## gaseous SiH3, name: silyl radical
ωB97X-D3(BJ) results
Si-H distance (center to ligand): 1.484 Å
H-Si-H angle: 111 degrees

## entrance-channel complex of the gas-phase SiH2Cl2 + AlCl3 → SiHCl3 + AlHCl2 exchange reaction, singlet
ωB97X-D3(BJ) results
Si-H distance (bond that the reaction breaks): 1.47 Å
Si-H Mayer bond order (bond that the reaction breaks): 0.94
Al-Cl distance (bond that the reaction breaks): 2.11 Å
Al-Cl Mayer bond order (bond that the reaction breaks): 1.11
Si-Cl distance (bond that the reaction forms): 3.27 Å
Si-Cl Mayer bond order (bond that the reaction forms): 0.08

## second transition state in the aqueous oxidation of the Si-H bond of Si(OH)2F-H by HO2⁻, 3 further explicit waters, etchant at 1 mol/L, multistep oxidation; at this point: H-O forms, Si-H breaks and O-O breaks
B3LYP-D4/C-PCM results
Si-H distance (bond to the leaving group): 1.581 Å
magnitude of the imaginary frequency: 685 cm-1

## the second transition state in the aqueous cleavage of the Si-H bond of SiF3-H by OH⁻, 3 further explicit waters, etchant at 1 mol/L, associative path; at this point: Si-O forms, Si-H breaks and 3 H transfers
B3LYP-D4/C-PCM results
Si-H distance (bond to the leaving group): 1.634 Å
magnitude of the imaginary frequency: 607 cm-1
Si-O distance (forming bond): 1.768 Å
angle between the forming bond and the bond to the leaving group: 91 degrees

## first intermediate in the aqueous cleavage of the Si-H bond of SiF3-H by HF2⁻, 3 further explicit waters, etchant at 1 mol/L, associative path; at this point: adduct
B3LYP-D4/C-PCM results
Si-H distance (bond to the leaving group): 1.471 Å

## second transition state in the aqueous oxidation of the Si-H bond of Si(OH)3-H by peracetic acid, 3 further explicit waters, etchant at 1 mol/L, multistep oxidation; at this point: 2 H transfers
B3LYP-D4/C-PCM results
Si-H distance (bond to the leaving group): 1.487 Å
magnitude of the imaginary frequency: 506 cm-1

## the intermediate in the aqueous oxidation of the Si-H bond of Si(OSiH3)(SiH3)2-H (a cluster model of silicon's native oxide) by H2O2, 3 further explicit waters, etchant at 1 mol/L, multistep oxidation; at this point: adduct
B3LYP-D4/C-PCM results
Si-H distance (bond to the leaving group): 1.493 Å

## second transition state in the aqueous cleavage of the Si-H bond of Si(OH)2F-H by F⁻, 3 further explicit waters, etchant at 1 mol/L, associative path; at this point: Si-H breaks
B3LYP-D4/C-PCM results
Si-H distance (bond to the leaving group): 2.449 Å
magnitude of the imaginary frequency: 311 cm-1

## first transition state in the aqueous oxidation of the Si-H bond of Si(SiH3)(PH2)(OH)-H (a cluster model of silicon with phosphorus) by HO2⁻, 3 further explicit waters, etchant at 1 mol/L, multistep oxidation; at this point: Si-O forms
B3LYP-D4/C-PCM results
Si-H distance (bond to the leaving group): 1.509 Å
magnitude of the imaginary frequency: 82 cm-1
Si-O distance (forming bond): 2.348 Å
angle between the forming bond and the bond to the leaving group: 176 degrees

## gaseous SiHMe2, name: hydridodimethylsilicon
ωB97X-D3(BJ) results
Si-H distance (center to ligand): 1.493 Å
Si-C distance (center to ligand): 1.880 Å
C-Si-C angle: 111 degrees
C-Si-H angle: 110 degrees

## protonolysis reaction SiH2Cl2(g) + (CH3)2NNH2(g) → SiHCl2NHN(CH3)2(g) + H2(g)
ωB97X-D3(BJ) results
Si-H distance (reacting bond in the first reactant): 1.47 Å
Si-H Mayer bond order (reacting bond in the first reactant): 0.94
Hirshfeld charge on the Si in the first reactant: 0.35 e
H-N distance (reacting bond in the second reactant): 1.01 Å
H-N Mayer bond order (reacting bond in the second reactant): 0.99

## intermediate in the aqueous cleavage of the Si-H bond of Si(OSiH3)3-H (a cluster model of silicon's native oxide) by HF with HCl, 3 further explicit waters, etchant at 1 mol/L, its parts already together, associative path; at this point: adduct
B3LYP-D4/C-PCM results
Si-H distance (bond to the leaving group): 1.461 Å
Si-F distance (new bond): 1.691 Å
angle between the new bond and the bond to the leaving group: 95 degrees

## gaseous SiH2(NsBu2), name: (di-sec-butylamido)dihydridosilicon
ωB97X-D3(BJ) results
Si-H distance (center to ligand): 1.495 Å
Si-N distance: 1.722 Å
H-Si-H angle: 110 degrees
smallest H-Si-N angle: 107 degrees
largest H-Si-N angle: 109 degrees

## gas-phase ligand-exchange reaction SiHCl3 + AlI3 → SiCl3I + AlHI2
ωB97X-D3(BJ) results
Si-H distance (reacting bond in the first reactant): 1.47 Å
Si-H Mayer bond order (reacting bond in the first reactant): 0.94
Hirshfeld charge on the Si in the first reactant: 0.35 e
Al-I distance (reacting bond in the second reactant): 2.43 Å
Al-I Mayer bond order (reacting bond in the second reactant): 1.29
Hirshfeld charge on the Al in the second reactant: 0.35 e

## the transition state of the gas-phase ligand exchange SiH3N(CH3)2 + SiCl4 → SiH2ClN(CH3)2 + SiHCl3, singlet path
ωB97X-D3(BJ) results
Si-H distance (forming bond): 1.58 Å
Si-H Mayer bond order (forming bond): 0.55

## the gas-phase ligand exchange RhCl3 + Si2H6 → RhHCl2 + SiH3SiH2Cl
ωB97X-D3(BJ) results
Si-H distance (reacting bond in the second reactant): 1.49 Å
Si-H Mayer bond order (reacting bond in the second reactant): 0.95
Hirshfeld charge on the Si at the reaction site in the second reactant: 0.2 e